Simulation summary

Formula	Symmetry	Case	Functional	Remark	Result
InF3	Pm-3m	-3% biaxial strain in the (110) plane, other dimensions held	GGA-PBE	doubtful	mh* (harmonic average over directions) 2.529 mₑ; total energy per atom referenced to zero strain 23.65 meV per atom
Sr7FeIr2O12	R32	-	r2SCAN meta-GGA	-	largest on-site spin moment 3.970 μ_B
TiReS4	P-6m2	at 1.5 GPa	rev-vdW-DF2	-	lattice parameter along the a axis 3.261 Å; c-axis lattice parameter 11.53 Å; density 5.666 g/cc; average nearest-neighbor distance 2.408 Å; average of the 3 shortest interatomic distances from the S site 2.408 Å
CdSnO2	P4/nmm	-	PBEsol+D3(BJ)	-	theoretical bandgap 0.94 eV
ordered RuGe0.5Si0.5	Pmn2_1	-	PET-OMat-S (machine-learned potential)	-	formation energy from the elements -0.38 eV/atom
ordered YIn1.5Al0.5N3	Cm	-	revTPSS	-	volume per atom 12.8 Å³ per atom
La4LuSc3O12	P-1	-	r2SCAN meta-GGA	-	conduction-band effective mass 1.44 mₑ
TiSi2C3	P3m1	-1.5% biaxial strain in the (0001) plane	GGA-PBEsol	-	volume per atom 10.9 Å³ per atom
Y2O3	R-3c	+0.75% biaxial strain in the (0001) plane	GGA-PBE	-	strain perpendicular to the (0001) plane -0.730 %
ordered W0.5Mo0.5S2	P-6m2	+2.4% biaxial strain in the (0001) plane	PBEsol+SOC	-	mh* (harmonic average over directions) 0.590 mₑ
Sc2LuAlO6	P-6m2	at 16 GPa	r2SCAN meta-GGA	-	conduction-band effective mass 0.54 mₑ
Cr7Zn6Ge2	Fd-3m	-	GGA-PBE	-	lattice parameter along the a axis 12.11 Å